Simulation summary

AlFeMgNb (#216), lattice fixed to that of MgNbRuAl by PBEsol => largest spin moment on one atom 0.000 μB, Poisson's ratio (Hill average) 0.324, longitudinal speed of sound in a polycrystal 5.601 km/s, transverse speed of sound in a polycrystal 2.861 km/s, elastic Debye temperature 384.6 K
AgCeCu2 (#194) by PBEsol => largest spin moment on one atom 0.455 μB
C2ZnN2 (I-42d) by HSE06+D3 => theoretical band gap 7.25 eV
N4Sc2Ti3 (#164), +1% isotropic strain within the (0001) plane by r2SCAN => volume 11.5 Å³/atom
Cr3RuV2 (#166) by MACE-MPA-0 (machine-learned potential) => shear modulus (Hill average) 70.13 GPa, Young's modulus (Hill average) 187.3 GPa, elastic constant C11 279.0 GPa, elastic constant C12 150.5 GPa, elastic constant C13 141.2 GPa, elastic constant C33 281.4 GPa
AgBiSn (#131) by HSE06 => theoretical band gap 0.00 eV
Ag2AlTi (#225) by TM => density of states within about 0.2 eV of the Fermi level 0.536 states/eV per atom, mean Fermi velocity 4.135 10⁵ m/s
FeH6Rb3 (#225) by PBEsol => lattice constant a 8.500 Å, density 3.443 g/cm³, mean distance to the nearest neighbour 1.994 Å
MnPd5Si (#123) by TPSS => density of states within about 0.2 eV of the Fermi level 0.356 states/eV per atom, spin polarisation near the Fermi level 15.92 %, largest spin moment on one atom 3.916 μB
AsPSr2Zn (#36) by SevenNet-0 (machine-learned potential) => volume 27.1 Å³/atom
Fe2GeNi3 (#164) by LDA => volume 10.8 Å³/atom
Hf3N6RuZr2 (#156) by r2SCAN => density of states within about 0.4 eV of the Fermi level 0.302 states/eV per atom
CoO8Sr4Ti (#65) by SOGGA11 => density of states within about 0.4 eV of the Fermi level 0.322 states/eV per atom, spin polarisation near the Fermi level -68.91 %, largest spin moment on one atom 0.700 μB
Al6O (R-3m) by PET-OMAD-S (machine-learned potential) => volume 21.4 Å³/atom
LiMgCoPb (F-43m) by PBEsol+DMFT => largest lasting moment of a d shell in the paramagnet 0.373 μB, largest instantaneous moment of a d shell 1.363 μB, mass enhancement of the quasiparticles 1.595
epsilon-indium sulfide by PBEsol => theoretical smallest direct gap 0.681 eV; vs observed: In2S3 (β, I41/amd): smallest direct gap 2.03 eV (300 K, optical)
GaGe2Ir3 (#191) by BLYP => density of states within about 0.2 eV of the Fermi level 0.458 states/eV per atom
Na3NiO2 (#136), NM calculation by WC (remark: doubtful: it includes the strain energy of another functional's geometry) => energy relative to the ferromagnetic start 199.0 meV per Ni atom
HfZrTiN3 (P21/m) by WC => density of states within about 0.4 eV of the Fermi level 0.354 states/eV per atom
AuSnBi (I4mm) by LDA => density of states within about 0.2 eV of the Fermi level 0.427 states/eV per atom
Co2GaMn4Si (#115), (001) plane strained biaxially by +2.4%, remaining dimensions unchanged by PET-OMat-S (machine-learned potential) => energy relative to the unstrained cell 16.11 meV/atom, mean in-plane stress, positive in tension 8.602 GPa
Ta7Ge (Pm-3) by r2SCAN+rVV10 => volume 17.6 Å³/atom
NV8 (#136) by r2SCAN => volume 12.4 Å³/atom
Cl6GeKV (#5), ↑↑↓↓ spin order by SCAN0 (remark: doubtful) => energy relative to the parallel start -5.823 meV per V atom